| Formula | Space group | Case | Method | Remark | Result |
|---|---|---|---|---|---|
| Au<sub>4</sub>PF | P-43m, #215 | - | r2SCANh | - | calculated electronic band gap 1.37 eV |
| Si3GeSn2 | Imm2 | +2% biaxial strain in the (001) plane, other dimensions held | PBE | - | E<sub>strain</sub> 8.249 meV per atom; half-trace of the in-plane stress tensor (compression negative) 2.537 GPa |
| NbSSe | - | ultrathin sheet | PBEsol | doubtful | work function 5.86 eV |
| ZrMoCSi | R3m, #160 | - | PBEsol | - | density of electronic states g(E) within roughly 0.2 eV on either side of the Fermi level 0.430 states/eV per atom; Fermi velocity averaged over the Fermi surface 3.270 10⁵ m/s |